r2SCAN gives an O atom (bonded to 3 Ga; 3.11 Å from the defect) at an O vacancy holding one H (charge +1; as H on metal; the missing O was bonded to 2 Ga and 2 Zn; nearest metals Ga at 2.2 Å, Zn at 2.4 Å, Ga at 2.4 Å, Zn at 2.6 Å and Ga at 3.5 Å) in amorphous Ga-Zn-O with Ga:Zn = 2:1 (remark: not checked against measurements; a learned potential made the glass; without the cell's charged background, about 0.2 eV higher per unit of positive charge; with the core hole its sign may differ) an O 1s binding energy shift without final-state effects, relative to the O average in the defect-free film of -0.41 eV and an O 1s binding energy shift in the initial-state approximation, relative to the same atom without the defect of 0.11 eV.